LaRu2Si2 in I4/mmm
functional: r²SCAN
enthalpy of formation: -0.94 eV per atom

Zr4Mn3Fe3Co2 in No. 187
functional: r²SCAN
maximum atomic magnetic moment μ_max: 3.15 μ_B
saturation magnetization: 0.97 T
abs(P(EF)): 20 %
energy of the lowest non-ferromagnetic order relative to the ferromagnetic state: 29.7 meV per magnetic atom